DFT results

- CuHg₂AlS₄ [I4̄]: DD-r2SCANH with spin-orbit coupling theoretical energy gap 1.2 eV
- SnONH [C2/m]: HSE06+D3 heat of formation -0.8 eV/atom
- CdIr₂Se₄ [Fd3̄m]: DFT-r2SCAN modulus of elasticity in shear 37 GPa, Young's modulus 99 GPa
- Na₂Ca₅Si₄S₈ [P3̄m1]: r2SCAN+rVV10 with independent particles and HSE06's gap, where absorption reaches 1 per μm photon energy at which the absorption coefficient reaches 1 μm⁻¹ 1.51 eV
- LiInSe2 [Fd-3m]: DD-r2SCANH with spin-orbit coupling offset of the lowest direct gap above the band gap computed with DD-r²SCANH 0.10 eV
- LiIn₄AlS₈ [F4̄3m]: MPB, on r2SCAN with the gap of HSE06 shortest wavelength with anomalous dispersion in a waveguide 739 nm
- HoBO3 [R-3c], (01-12) surface: DFT-r2SCAN surface formation energy 1.1 J/m²
- Li2CoGa [I-4m2]: DFT-r2SCAN atomic volume 13 A^3/atom
- Zr₄Pt₂N [Fd3̄m], (100) face: DFT-r2SCAN surface formation energy 2.1 J/m²
- HfW2O8 [P213]: DFT-r2SCAN modulus of elasticity in shear 34 GPa, Young's modulus 93 GPa
- La₄As₃ [I4/mmm]: r2SCAN+rVV10 total magnetic moment per atom 0.0 μB per atom
- LiMg₂Sc₂AsS₄ [C2/m]: r2SCAN+rVV10 theoretical energy gap 0.4 eV
- Si₂CN₄ [P6₃/m]: r2SCAN+rVV10 total magnetic moment per atom 0.0 μB per atom
- ordered Co₂Sn₃Te₁.₅S₁.₅ [R3], (011̄2) face, NM calculation: DFT-r2SCAN (remark: may be polar) surface formation energy 0.8 J/m²
- ScBr₂Cl [Immm]: evGW0 theoretical energy gap 5.5 eV
- Ba2ErRuO6 [Fm-3m]: DFT-r2SCAN heat of formation -2.8 eV/atom